Computed values

r²SCAN+rVV10 predicts that the band of the antisymmetric Mo-Cl stretch of Cl bonded to Mo (one mode per cell) at the reacting site before the step O-H* + (O)2MoCl3* → (O)3MoCl2* + HCl (earlier: MoCl5 binds at O-H and loses Cl as HCl, then the grafted group loses Cl as HCl to another O-H) on amorphous SiO2 surface with 4.1 OH groups per nm² (1.5 nm² per periodic cell) (remark: such values missed their lab check in r2SCAN+rVV10; one small patch, and a learned potential made the glass; noisy force constants; less sure, as it couples to atoms that were held) has a harmonic wavenumber of 356 cm-1 and a harmonic wavenumber with D in place of H of 348 cm-1.